First-principles data

compound	system	theory	remark	BDE(0 K) [eV]
gas-phase dissociation Ru(CO)4(NCMe) → Ru(CO)4 + MeCN	NCMe: acetonitrile	PBE0-D3(BJ)//ωB97X-D3(BJ)	not checked against measurements	0.88
gas-phase dissociation HfCp2(NH2) → HfCp2 + NH2	-	PBE0-D3(BJ)//ωB97X-D3(BJ)	not checked against measurements; a ground state's spin is unsure	4.43